Simulation summary

- YTaF8 in P-1, triclinic: HSE06+D3 enthalpy of formation -3.73 eV/atom